Relaxed structures from a DFT study of interstitial O at the 1/2⟨111⟩ screw dislocation in Nb (Im-3m)

They can include metastable forms and reference structures, such as a clean host or a free molecule. Learned potentials proposed many of the starting structures, and made any amorphous part.

The defect in the dipole's cell (Nb405O), relaxed in PBEsol with the first 210 atoms held:
406
Lattice="20.0833 -20.8592 1.4861 20.0833 20.8592 -1.4861 0 0 8.5031" pbc="T T T"
Nb 20.99 17.399 -1.175
Nb 27.617 10.427 -0.593
Nb 15.645 8.146 -0.403
Nb 23.69 12.772 -0.394
Nb 19.711 10.424 -0.332
Nb 19.703 15.042 -0.294
Nb 15.62 3.591 -0.241
Nb 6.013 5.881 -0.106
Nb 19.572 19.676 -0.13
Nb 15.473 -1.025 0.122
Nb 10.142 3.651 0.221
Nb 4.822 -1.022 0.353
Nb 26.31 12.783 0.428
Nb 14.277 5.873 0.534
Nb 11.457 -8.085 0.644
Nb 11.462 -3.385 0.558
Nb 18.362 8.129 0.621
Nb 22.372 10.425 0.586
Nb 18.365 12.718 0.604
Nb 22.359 15.099 0.624
Nb 8.775 1.329 0.714
Nb 36.821 3.387 0.676
Nb 4.669 3.598 0.686
Nb 18.322 17.317 0.713
Nb 7.535 -5.726 0.917
Nb 14.212 1.311 0.86
Nb 8.76 5.883 1.038
Nb 3.562 -3.392 1.203
Nb 7.447 -1.036 1.178
Nb 18.022 -15.104 1.255
Nb 18.009 -10.43 1.293
Nb 14.088 -3.372 1.294
Nb 12.903 8.155 1.34
Nb 14.072 -8.076 1.438
Nb 25.001 10.426 1.438
Nb 14.071 -12.788 1.451
Nb 3.401 1.272 1.47
Nb 12.898 3.611 1.486
Nb 17.011 10.423 1.508
Nb 24.991 15.132 1.475
Nb 17.003 5.857 1.586
Nb 21.045 8.102 1.573
Nb 21.047 12.747 1.558
Nb 10.149 -10.432 1.682
Nb 10.148 -5.739 1.67
Nb 10.145 -1.034 1.655
Nb 20.99 17.399 1.659
Nb 7.389 3.617 1.793
Nb 20.809 -19.681 2.008
Nb 6.207 -3.37 2.03
Nb 31.542 8.079 2.007
Nb 12.847 -1.041 2.131
Nb 20.678 -15.047 2.173
Nb 11.53 5.879 2.225
Nb 27.617 10.427 2.242
Nb 16.691 -12.777 2.273
Nb 16.692 -8.084 2.259
Nb 2.158 -1.094 2.29
Nb 12.761 -5.727 2.421
Nb 38.224 1.089 2.424
Nb 6.077 1.315 2.434
Nb 15.645 8.146 2.431
Nb 23.69 12.772 2.44
Nb 12.764 -10.432 2.472
Nb 19.711 10.424 2.502
Nb 19.703 15.042 2.541
Nb 11.511 1.324 2.578
Nb 15.62 3.591 2.593
Nb 8.84 -8.084 2.707
Nb 6.013 5.881 2.729
Nb 19.572 19.676 2.705
Nb 8.831 -3.384 2.768
Nb 15.473 -1.025 2.956
Nb 19.392 -17.403 3.054
Nb 10.142 3.651 3.055
Nb 15.39 -15.137 3.239
Nb 23.371 -14.994 3.162
Nb 19.334 -12.752 3.156
Nb 15.388 -5.726 3.211
Nb 4.822 -1.022 3.187
Nb 15.38 -10.431 3.275
Nb 26.31 12.783 3.262
Nb 11.462 -3.385 3.392
Nb 14.277 5.873 3.369
Nb 22.372 10.425 3.42
Nb 18.365 12.718 3.439
Nb 11.457 -8.085 3.478
Nb 8.775 1.329 3.548
Nb 36.821 3.387 3.51
Nb 4.669 3.598 3.52
Nb 18.362 8.129 3.456
Nb 22.359 15.099 3.459
Nb 18.322 17.317 3.547
Nb 14.212 1.311 3.694
Nb 7.535 -5.726 3.752
Nb 8.76 5.883 3.872
Nb 22.059 -17.322 4
Nb 3.562 -3.392 4.038
Nb 7.447 -1.036 4.012
Nb 18.022 -15.104 4.089
Nb 18.009 -10.43 4.128
Nb 14.088 -3.372 4.128
Nb 12.903 8.155 4.175
Nb 14.071 -12.788 4.286
Nb 14.072 -8.076 4.272
Nb 3.401 1.272 4.305
Nb 12.898 3.611 4.321
Nb 17.011 10.423 4.342
Nb 25.001 10.426 4.272
Nb 24.991 15.132 4.309
Nb 17.003 5.857 4.421
Nb 21.044 8.102 4.407
Nb 21.047 12.747 4.392
Nb 10.149 -10.432 4.517
Nb 10.148 -5.739 4.504
Nb 10.145 -1.034 4.489
Nb 20.99 17.399 4.494
Nb 7.389 3.617 4.627
Nb 20.809 -19.681 4.843
Nb 31.542 8.079 4.841
Nb 6.207 -3.37 4.864
Nb 20.678 -15.047 5.007
Nb 12.847 -1.041 4.966
Nb 16.691 -12.777 5.107
Nb 16.692 -8.084 5.093
Nb 2.158 -1.094 5.124
Nb 11.53 5.879 5.059
Nb 27.617 10.427 5.076
Nb 12.764 -10.432 5.306
Nb 12.761 -5.727 5.255
Nb 38.224 1.089 5.258
Nb 6.077 1.315 5.268
Nb 15.645 8.146 5.265
Nb 19.711 10.424 5.336
Nb 23.69 12.772 5.275
Nb 11.511 1.324 5.412
Nb 15.62 3.591 5.428
Nb 19.703 15.042 5.375
Nb 8.84 -8.084 5.541
Nb 19.572 19.676 5.539
Nb 8.831 -3.384 5.602
Nb 6.013 5.881 5.563
Nb 15.473 -1.025 5.79
Nb 19.392 -17.404 5.888
Nb 10.142 3.651 5.89
Nb 23.371 -14.994 5.996
Nb 19.334 -12.752 5.99
Nb 15.388 -5.726 6.045
Nb 4.822 -1.022 6.022
Nb 15.39 -15.137 6.073
Nb 15.38 -10.431 6.11
Nb 26.31 12.783 6.096
Nb 11.462 -3.385 6.226
Nb 14.277 5.873 6.203
Nb 11.457 -8.085 6.313
Nb 36.821 3.387 6.344
Nb 18.362 8.129 6.29
Nb 22.372 10.425 6.254
Nb 18.365 12.718 6.273
Nb 22.359 15.099 6.293
Nb 8.775 1.329 6.382
Nb 4.669 3.598 6.355
Nb 18.322 17.317 6.382
Nb 14.212 1.311 6.529
Nb 7.535 -5.726 6.586
Nb 8.76 5.883 6.706
Nb 22.059 -17.322 6.834
Nb 7.447 -1.036 6.847
Nb 18.022 -15.104 6.923
Nb 3.562 -3.392 6.872
Nb 18.009 -10.43 6.962
Nb 14.088 -3.372 6.962
Nb 12.903 8.155 7.009
Nb 14.071 -12.788 7.12
Nb 14.072 -8.075 7.106
Nb 3.401 1.272 7.139
Nb 25.001 10.426 7.107
Nb 24.991 15.132 7.143
Nb 12.898 3.611 7.155
Nb 21.045 8.102 7.242
Nb 17.011 10.423 7.177
Nb 21.047 12.747 7.226
Nb 10.148 -5.739 7.339
Nb 10.145 -1.034 7.324
Nb 17.003 5.857 7.255
Nb 10.149 -10.432 7.351
Nb 7.389 3.617 7.461
Nb 20.809 -19.681 7.677
Nb 6.207 -3.37 7.699
Nb 31.542 8.079 7.675
Nb 20.678 -15.047 7.841
Nb 12.847 -1.041 7.8
Nb 16.691 -12.777 7.942
Nb 16.692 -8.084 7.927
Nb 11.53 5.879 7.894
Nb 2.158 -1.094 7.958
Nb 12.764 -10.432 8.14
Nb 12.761 -5.727 8.089
Nb 38.224 1.089 8.092
Nb 6.077 1.315 8.103
Nb 11.511 1.324 8.247
Nb 8.84 -8.084 8.375
Nb 8.831 -3.384 8.437
Nb 19.392 -17.403 8.723
Nb 23.371 -14.994 8.831
Nb 19.334 -12.752 8.824
Nb 15.39 -15.137 8.907
Nb 15.38 -10.431 8.944
Nb 15.388 -5.726 8.88
Nb 22.059 -17.322 9.669
Nb 11.537 10.412 -0.646
Nb 23.69 8.088 -0.385
Nb 15.657 12.703 -0.422
Nb 19.691 5.813 -0.268
Nb 34.174 3.364 -0.152
Nb 19.556 1.179 -0.069
Nb 30.242 5.73 0.212
Nb 10.149 8.147 0.211
Nb 30.215 1.01 0.26
Nb 27.482 -3.641 0.413
Nb 36.978 -1.275 0.409
Nb 26.315 8.081 0.441
Nb 14.285 10.421 0.455
Nb 26.285 3.408 0.574
Nb 22.35 5.767 0.644
Nb 32.931 1.028 0.701
Nb 26.051 -1.074 0.794
Nb 22.211 1.118 0.848
Nb 18.306 3.534 0.762
Nb 31.65 -5.901 0.852
Nb 18.139 -1.103 1.017
Nb 32.848 5.72 0.96
Nb 22.085 -3.534 1.116
Nb 31.567 -1.35 1.142
Nb 18.026 -5.756 1.223
Nb 35.71 -3.591 1.19
Nb 28.931 8.081 1.236
Nb 22.012 -12.721 1.276
Nb 22.02 -8.121 1.263
Nb 28.926 3.38 1.332
Nb 12.93 12.688 1.333
Nb 26.096 -10.442 1.432
Nb 26.126 -5.912 1.364
Nb 35.556 1.017 1.528
Nb 24.997 5.747 1.493
Nb 17.012 14.995 1.549
Nb 30.256 -8.193 1.695
Nb 30.248 -3.673 1.686
Nb 24.857 1.12 1.745
Nb 20.964 3.466 1.693
Nb 16.888 1.264 1.823
Nb 20.812 -1.186 1.943
Nb 31.553 3.371 1.95
Nb 34.381 -5.879 1.984
Nb 20.689 -5.809 2.141
Nb 24.849 -3.551 2.119
Nb 16.737 -3.395 2.116
O 26.834 -2.458 2.123
Nb 28.778 -1.372 2.123
Nb 20.666 -10.426 2.215
Nb 11.535 10.414 2.189
Nb 24.726 -12.707 2.301
Nb 24.735 -8.155 2.289
Nb 34.293 -1.313 2.275
Nb 27.63 5.735 2.292
Nb 15.659 12.702 2.413
Nb 28.856 -10.458 2.546
Nb 28.905 -5.975 2.499
Nb 23.69 8.087 2.45
Nb 27.527 1.063 2.557
Nb 23.625 3.425 2.574
Nb 19.691 5.812 2.568
Nb 34.174 3.364 2.683
Nb 19.556 1.175 2.764
Nb 32.99 -3.614 2.912
Nb 23.48 -1.236 2.872
Nb 19.409 -3.465 3.005
Nb 30.244 5.73 3.045
Nb 10.149 8.146 3.046
Nb 19.338 -8.105 3.143
Nb 23.391 -5.857 3.131
Nb 30.202 1.013 3.084
Nb 23.361 -10.426 3.207
Nb 36.978 -1.275 3.245
Nb 26.316 8.078 3.276
Nb 14.286 10.422 3.29
Nb 27.47 -12.709 3.394
Nb 27.487 -8.204 3.389
Nb 26.294 3.404 3.41
Nb 27.621 -3.841 3.451
Nb 32.927 1.032 3.536
Nb 22.349 5.768 3.479
Nb 18.307 3.533 3.596
Nb 31.649 -5.912 3.685
Nb 22.217 1.11 3.682
Nb 26.15 -1.298 3.832
Nb 18.143 -1.103 3.849
Nb 32.849 5.72 3.795
Nb 22.104 -3.54 3.931
Nb 35.709 -3.592 4.024
Nb 31.571 -1.34 3.965
Nb 22.013 -12.72 4.111
Nb 22.018 -8.125 4.097
Nb 18.029 -5.758 4.057
Nb 28.931 8.08 4.071
Nb 26.109 -5.959 4.228
Nb 28.923 3.373 4.159
Nb 12.932 12.681 4.169
Nb 26.099 -10.445 4.266
Nb 24.995 5.742 4.329
Nb 35.556 1.016 4.362
Nb 17.01 14.995 4.383
Nb 30.261 -8.205 4.53
Nb 30.286 -3.699 4.548
Nb 20.969 3.466 4.528
Nb 24.873 1.086 4.571
Nb 16.889 1.264 4.658
Nb 34.377 -5.881 4.817
Nb 20.821 -1.192 4.769
Nb 31.551 3.372 4.787
Nb 20.668 -10.425 5.048
Nb 20.693 -5.806 4.973
Nb 24.778 -3.608 4.964
Nb 16.742 -3.394 4.951
Nb 28.863 -1.349 4.971
Nb 11.539 10.41 5.029
Nb 24.726 -12.706 5.136
Nb 24.737 -8.161 5.131
Nb 34.293 -1.314 5.108
Nb 27.631 5.73 5.125
Nb 15.659 12.7 5.247
Nb 23.689 8.089 5.282
Nb 28.861 -10.46 5.383
Nb 28.888 -5.96 5.363
Nb 27.509 1.045 5.381
Nb 23.629 3.418 5.412
Nb 19.691 5.815 5.399
Nb 34.173 3.363 5.516
Nb 19.558 1.177 5.597
Nb 23.492 -1.245 5.698
Nb 32.987 -3.62 5.754
Nb 19.404 -3.464 5.84
Nb 30.212 1.017 5.927
Nb 30.243 5.727 5.881
Nb 10.15 8.146 5.882
Nb 23.364 -10.423 6.045
Nb 19.337 -8.104 5.977
Nb 23.389 -5.854 5.973
Nb 27.5 -3.662 6.127
Nb 36.978 -1.275 6.078
Nb 26.314 8.081 6.11
Nb 14.287 10.42 6.127
Nb 27.471 -12.709 6.229
Nb 27.485 -8.202 6.229
Nb 26.291 3.407 6.234
Nb 22.348 5.771 6.308
Nb 32.932 1.03 6.37
Nb 18.306 3.536 6.429
Nb 31.651 -5.907 6.529
Nb 22.208 1.117 6.51
Nb 26.139 -1.272 6.62
Nb 32.849 5.72 6.63
Nb 18.141 -1.102 6.682
Nb 22.082 -3.537 6.774
Nb 31.577 -1.346 6.802
Nb 22.013 -12.72 6.946
Nb 22.018 -8.124 6.931
Nb 18.026 -5.757 6.892
Nb 35.708 -3.591 6.858
Nb 28.93 8.079 6.905
Nb 26.126 -5.893 7.044
Nb 28.921 3.38 6.992
Nb 12.926 12.689 6.999
Nb 26.1 -10.439 7.103
Nb 35.555 1.016 7.196
Nb 24.992 5.751 7.16
Nb 17.012 14.995 7.218
Nb 30.252 -8.185 7.358
Nb 30.227 -3.68 7.363
Nb 24.862 1.097 7.386
Nb 20.964 3.472 7.359
Nb 16.888 1.264 7.492
Nb 20.808 -1.181 7.604
Nb 31.553 3.371 7.62
Nb 34.379 -5.879 7.655
Nb 20.693 -5.807 7.813
Nb 24.762 -3.58 7.781
Nb 16.739 -3.394 7.785
Nb 28.842 -1.313 7.782
Nb 20.67 -10.422 7.883
Nb 34.293 -1.316 7.941
Nb 24.727 -12.705 7.97
Nb 24.735 -8.144 7.964
Nb 27.628 5.73 7.962
Nb 28.859 -10.452 8.215
Nb 28.886 -5.942 8.18
Nb 27.526 1.107 8.196
Nb 23.617 3.437 8.24
Nb 23.431 -1.224 8.514
Nb 32.982 -3.614 8.587
Nb 19.405 -3.465 8.675
Nb 19.338 -8.103 8.812
Nb 23.398 -5.835 8.819
Nb 23.363 -10.422 8.877
Nb 27.47 -12.707 9.062
Nb 27.484 -8.192 9.058

The defect in the dipole's cell (Nb405O), relaxed in PBEsol with the first 210 atoms held:
406
Lattice="20.0833 -20.8592 1.4861 20.0833 20.8592 -1.4861 0 0 8.5031" pbc="T T T"
Nb 20.99 17.399 -1.175
Nb 15.645 8.146 -0.403
Nb 23.69 12.772 -0.394
Nb 19.711 10.424 -0.332
Nb 19.703 15.042 -0.294
Nb 15.62 3.591 -0.241
Nb 6.013 5.881 -0.106
Nb 19.572 19.676 -0.13
Nb 15.473 -1.025 0.122
Nb 10.142 3.651 0.221
Nb 10.147 8.156 0.206
Nb 4.822 -1.022 0.353
Nb 26.31 12.783 0.428
Nb 14.277 5.873 0.534
Nb 14.278 10.423 0.451
Nb 11.457 -8.085 0.644
Nb 11.462 -3.385 0.558
Nb 18.362 8.129 0.621
Nb 22.372 10.425 0.586
Nb 18.365 12.718 0.604
Nb 22.359 15.099 0.624
Nb 8.775 1.329 0.714
Nb 4.669 3.598 0.686
Nb 7.535 -5.726 0.917
Nb 14.212 1.311 0.86
Nb 8.76 5.883 1.038
Nb 18.024 -5.757 1.225
Nb 3.562 -3.392 1.203
Nb 7.447 -1.036 1.178
Nb 18.022 -15.104 1.255
Nb 22.016 -12.722 1.275
Nb 18.009 -10.43 1.293
Nb 14.088 -3.372 1.294
Nb 12.903 8.155 1.34
Nb 14.072 -8.076 1.438
Nb 3.401 1.272 1.47
Nb 12.898 3.611 1.486
Nb 17.011 10.423 1.508
Nb 24.991 15.132 1.475
Nb 17.003 5.857 1.586
Nb 21.047 12.747 1.558
Nb 10.148 -5.739 1.67
Nb 10.145 -1.034 1.655
Nb 20.99 17.399 1.659
Nb 16.892 1.268 1.823
Nb 7.389 3.617 1.793
Nb 20.809 -19.681 2.008
Nb 6.207 -3.37 2.03
Nb 16.736 -3.391 2.119
Nb 12.847 -1.041 2.131
Nb 20.678 -15.047 2.173
Nb 20.67 -10.429 2.211
Nb 11.53 5.879 2.225
Nb 16.691 -12.777 2.273
Nb 24.733 -12.705 2.3
Nb 16.692 -8.084 2.259
Nb 2.158 -1.094 2.29
Nb 12.761 -5.727 2.421
Nb 6.077 1.315 2.434
Nb 15.645 8.146 2.431
Nb 23.69 12.772 2.44
Nb 12.764 -10.432 2.472
Nb 19.711 10.424 2.502
Nb 19.703 15.042 2.541
Nb 11.511 1.324 2.578
Nb 15.62 3.591 2.593
Nb 8.84 -8.084 2.707
Nb 6.013 5.881 2.729
Nb 19.572 19.676 2.705
Nb 8.831 -3.384 2.768
Nb 15.473 -1.025 2.956
Nb 10.147 8.156 3.04
Nb 19.392 -17.403 3.054
Nb 19.336 -8.107 3.14
Nb 10.142 3.651 3.055
Nb 23.371 -14.994 3.162
Nb 19.334 -12.752 3.156
Nb 15.388 -5.726 3.211
Nb 4.822 -1.022 3.187
Nb 15.38 -10.431 3.275
Nb 14.278 10.423 3.285
Nb 26.31 12.783 3.262
Nb 27.473 -12.699 3.39
Nb 11.462 -3.385 3.392
Nb 14.277 5.873 3.369
Nb 22.372 10.425 3.42
Nb 18.365 12.718 3.439
Nb 11.457 -8.085 3.478
Nb 8.775 1.329 3.548
Nb 4.669 3.598 3.52
Nb 18.362 8.129 3.456
Nb 22.359 15.099 3.459
Nb 14.212 1.311 3.694
Nb 7.535 -5.726 3.752
Nb 8.76 5.883 3.872
Nb 22.059 -17.322 4
Nb 3.562 -3.392 4.038
Nb 7.447 -1.036 4.012
Nb 18.022 -15.104 4.089
Nb 22.016 -12.722 4.109
Nb 18.009 -10.43 4.128
Nb 18.024 -5.757 4.059
Nb 14.088 -3.372 4.128
Nb 12.903 8.155 4.175
Nb 14.072 -8.076 4.272
Nb 3.401 1.272 4.305
Nb 12.898 3.611 4.321
Nb 17.011 10.423 4.342
Nb 24.991 15.132 4.309
Nb 17.003 5.857 4.421
Nb 21.047 12.747 4.392
Nb 10.148 -5.739 4.504
Nb 10.145 -1.034 4.489
Nb 20.99 17.399 4.494
Nb 7.389 3.617 4.627
Nb 16.892 1.268 4.657
Nb 20.809 -19.681 4.843
Nb 6.207 -3.37 4.864
Nb 20.678 -15.047 5.007
Nb 20.67 -10.429 5.046
Nb 16.736 -3.391 4.953
Nb 12.847 -1.041 4.966
Nb 16.691 -12.777 5.107
Nb 24.733 -12.705 5.135
Nb 16.692 -8.084 5.093
Nb 2.158 -1.094 5.124
Nb 11.53 5.879 5.059
Nb 12.764 -10.432 5.306
Nb 12.761 -5.727 5.255
Nb 6.077 1.315 5.268
Nb 15.645 8.146 5.265
Nb 19.711 10.424 5.336
Nb 23.69 12.772 5.275
Nb 11.511 1.324 5.412
Nb 15.62 3.591 5.428
Nb 19.703 15.042 5.375
Nb 8.84 -8.084 5.541
Nb 19.572 19.676 5.539
Nb 8.831 -3.384 5.602
Nb 6.013 5.881 5.563
Nb 15.473 -1.025 5.79
Nb 19.392 -17.404 5.888
Nb 10.142 3.651 5.89
Nb 10.147 8.156 5.874
Nb 23.371 -14.994 5.996
Nb 19.334 -12.752 5.99
Nb 19.336 -8.107 5.975
Nb 15.388 -5.726 6.045
Nb 4.822 -1.022 6.022
Nb 15.38 -10.431 6.11
Nb 14.278 10.423 6.12
Nb 26.31 12.783 6.096
Nb 27.473 -12.699 6.225
Nb 11.462 -3.385 6.226
Nb 14.277 5.873 6.203
Nb 11.457 -8.085 6.313
Nb 18.362 8.129 6.29
Nb 22.372 10.425 6.254
Nb 18.365 12.718 6.273
Nb 22.359 15.099 6.293
Nb 8.775 1.329 6.382
Nb 4.669 3.598 6.355
Nb 14.212 1.311 6.529
Nb 7.535 -5.726 6.586
Nb 8.76 5.883 6.706
Nb 22.059 -17.322 6.834
Nb 7.447 -1.036 6.847
Nb 18.022 -15.104 6.923
Nb 22.016 -12.722 6.943
Nb 18.024 -5.757 6.894
Nb 3.562 -3.392 6.872
Nb 18.009 -10.43 6.962
Nb 14.088 -3.372 6.962
Nb 12.903 8.155 7.009
Nb 14.072 -8.075 7.106
Nb 3.401 1.272 7.139
Nb 24.991 15.132 7.143
Nb 12.898 3.611 7.155
Nb 17.011 10.423 7.177
Nb 21.047 12.747 7.226
Nb 10.148 -5.739 7.339
Nb 10.145 -1.034 7.324
Nb 17.003 5.857 7.255
Nb 16.892 1.268 7.491
Nb 7.389 3.617 7.461
Nb 20.809 -19.681 7.677
Nb 6.207 -3.37 7.699
Nb 20.678 -15.047 7.841
Nb 16.736 -3.391 7.787
Nb 12.847 -1.041 7.8
Nb 16.691 -12.777 7.942
Nb 20.67 -10.429 7.88
Nb 16.692 -8.084 7.927
Nb 11.53 5.879 7.894
Nb 24.733 -12.705 7.969
Nb 2.158 -1.094 7.958
Nb 12.764 -10.432 8.14
Nb 12.761 -5.727 8.089
Nb 6.077 1.315 8.103
Nb 11.511 1.324 8.247
Nb 8.84 -8.084 8.375
Nb 8.831 -3.384 8.437
Nb 19.392 -17.403 8.723
Nb 23.371 -14.994 8.831
Nb 19.334 -12.752 8.824
Nb 19.336 -8.107 8.809
Nb 15.38 -10.431 8.944
Nb 15.388 -5.726 8.88
Nb 27.473 -12.699 9.059
Nb 22.059 -17.322 9.669
Nb 11.528 10.418 -0.652
Nb 27.622 10.434 -0.591
Nb 23.684 8.093 -0.387
Nb 15.653 12.697 -0.418
Nb 19.688 5.811 -0.265
Nb 19.567 1.171 -0.072
Nb 34.162 3.361 -0.135
Nb 30.236 5.727 0.227
Nb 27.502 -3.658 0.388
Nb 36.981 -1.274 0.414
Nb 30.115 1.01 0.365
Nb 26.314 8.091 0.439
Nb 26.237 3.44 0.579
Nb 22.335 5.768 0.644
Nb 32.906 1.037 0.718
Nb 36.816 3.385 0.681
Nb 18.325 17.319 0.713
Nb 22.231 1.091 0.844
Nb 18.311 3.531 0.764
Nb 31.64 -5.913 0.854
O 28.163 -0.191 0.899
Nb 26.233 -1.27 0.987
Nb 18.14 -1.097 1.012
Nb 32.845 5.716 0.97
Nb 22.074 -3.532 1.102
Nb 35.725 -3.603 1.198
Nb 31.637 -1.339 1.195
Nb 28.933 8.082 1.239
Nb 22.017 -8.129 1.256
Nb 26.105 -5.876 1.337
Nb 28.892 3.405 1.343
Nb 12.914 12.686 1.328
Nb 26.097 -10.429 1.426
Nb 25.004 10.432 1.436
Nb 14.072 -12.791 1.454
Nb 35.551 1.02 1.539
Nb 24.976 5.753 1.487
Nb 30.289 -3.724 1.648
Nb 21.038 8.108 1.568
Nb 17.018 14.988 1.552
Nb 10.153 -10.433 1.686
Nb 30.235 -8.182 1.678
Nb 24.887 1.064 1.731
Nb 20.971 3.455 1.697
Nb 20.819 -1.188 1.934
Nb 34.388 -5.893 1.992
Nb 31.535 3.369 1.967
Nb 31.547 8.077 2.011
Nb 20.686 -5.809 2.137
Nb 24.781 -3.582 2.109
Nb 11.527 10.42 2.182
Nb 27.623 10.432 2.243
Nb 24.73 -8.147 2.278
Nb 29.012 -1.468 2.317
Nb 34.314 -1.315 2.29
Nb 27.62 5.744 2.293
Nb 38.223 1.09 2.425
Nb 23.684 8.093 2.448
Nb 15.654 12.698 2.417
Nb 28.851 -10.437 2.535
Nb 28.857 -5.914 2.489
Nb 27.554 1.063 2.533
Nb 23.614 3.41 2.578
Nb 19.69 5.81 2.57
Nb 34.168 3.367 2.699
Nb 19.568 1.17 2.762
Nb 33.018 -3.637 2.93
Nb 23.522 -1.266 2.853
Nb 19.399 -3.459 3.001
Nb 23.381 -5.851 3.119
Nb 30.239 5.725 3.059
Nb 15.388 -15.142 3.244
Nb 23.367 -10.426 3.204
Nb 27.509 -3.66 3.244
Nb 36.981 -1.274 3.247
Nb 30.234 1.039 3.204
Nb 26.313 8.088 3.273
Nb 27.473 -8.17 3.37
Nb 26.255 3.423 3.405
Nb 36.819 3.388 3.515
Nb 22.339 5.767 3.478
Nb 18.325 17.319 3.548
Nb 32.946 1.042 3.558
Nb 18.312 3.531 3.599
Nb 31.641 -5.913 3.687
Nb 22.247 1.084 3.674
Nb 26.198 -1.312 3.828
Nb 18.145 -1.098 3.846
Nb 32.85 5.722 3.805
Nb 22.078 -3.534 3.933
Nb 35.723 -3.604 4.034
Nb 31.635 -1.347 4.037
Nb 22.016 -8.131 4.089
Nb 28.934 8.083 4.073
Nb 26.104 -5.884 4.174
Nb 28.891 3.384 4.165
Nb 12.918 12.682 4.163
Nb 14.074 -12.79 4.289
Nb 26.096 -10.43 4.259
Nb 24.981 5.749 4.325
Nb 25.004 10.434 4.268
Nb 35.559 1.021 4.376
Nb 21.038 8.11 4.401
Nb 17.018 14.987 4.387
Nb 10.154 -10.432 4.52
Nb 30.237 -8.181 4.513
Nb 30.264 -3.688 4.495
Nb 24.905 1.049 4.548
Nb 20.976 3.456 4.531
Nb 34.387 -5.895 4.825
Nb 20.822 -1.189 4.768
Nb 31.543 3.381 4.811
Nb 31.547 8.075 4.846
Nb 24.772 -3.593 4.943
Nb 20.685 -5.811 4.971
Nb 28.903 -1.367 5.032
Nb 11.529 10.419 5.017
Nb 24.729 -8.149 5.113
Nb 34.305 -1.315 5.132
Nb 27.62 5.749 5.12
Nb 27.622 10.433 5.078
Nb 28.856 -5.913 5.321
Nb 27.515 1.064 5.341
Nb 38.222 1.09 5.26
Nb 23.684 8.095 5.278
Nb 15.653 12.698 5.252
Nb 28.851 -10.438 5.368
Nb 23.61 3.413 5.405
Nb 19.689 5.812 5.403
Nb 34.169 3.365 5.533
Nb 19.568 1.171 5.593
Nb 23.502 -1.27 5.693
Nb 33.018 -3.631 5.763
Nb 19.398 -3.46 5.835
Nb 30.232 5.729 5.894
Nb 23.367 -10.426 6.039
Nb 23.377 -5.856 5.953
Nb 30.19 1.024 6.013
Nb 15.389 -15.139 6.08
Nb 27.499 -3.644 6.062
Nb 36.978 -1.274 6.083
Nb 26.311 8.093 6.107
Nb 27.472 -8.174 6.205
Nb 26.247 3.425 6.223
Nb 22.336 5.773 6.31
Nb 32.93 1.034 6.391
Nb 36.815 3.387 6.351
Nb 18.311 3.53 6.432
Nb 18.326 17.318 6.382
Nb 31.639 -5.91 6.515
Nb 22.23 1.092 6.506
Nb 26.164 -1.308 6.647
Nb 32.844 5.716 6.64
Nb 18.142 -1.096 6.68
Nb 22.077 -3.536 6.773
Nb 22.018 -8.129 6.926
Nb 35.725 -3.602 6.868
Nb 31.595 -1.351 6.864
Nb 28.929 8.081 6.91
Nb 26.1 -5.88 7.007
Nb 28.899 3.414 6.99
Nb 12.916 12.681 6.996
Nb 14.072 -12.79 7.125
Nb 26.097 -10.429 7.093
Nb 25.004 10.433 7.104
Nb 35.551 1.019 7.212
Nb 24.968 5.763 7.157
Nb 21.038 8.109 7.236
Nb 17.018 14.988 7.222
Nb 30.236 -8.181 7.345
Nb 30.273 -3.731 7.31
Nb 10.153 -10.433 7.355
Nb 24.841 1.065 7.376
Nb 20.97 3.459 7.366
Nb 20.817 -1.19 7.602
Nb 31.53 3.362 7.65
Nb 34.386 -5.891 7.66
Nb 31.546 8.077 7.681
Nb 20.685 -5.809 7.807
Nb 24.78 -3.571 7.788
Nb 28.876 -1.417 7.806
Nb 24.73 -8.147 7.948
Nb 34.302 -1.316 7.964
Nb 27.41 1.21 8.05
Nb 27.61 5.743 7.961
Nb 38.221 1.09 8.095
Nb 28.852 -10.437 8.203
Nb 28.857 -5.92 8.158
Nb 23.607 3.418 8.248
Nb 23.489 -1.262 8.536
Nb 33.018 -3.632 8.592
Nb 19.397 -3.458 8.67
Nb 23.381 -5.846 8.789
Nb 15.387 -15.14 8.914
Nb 23.367 -10.425 8.873
Nb 27.472 -8.172 9.039
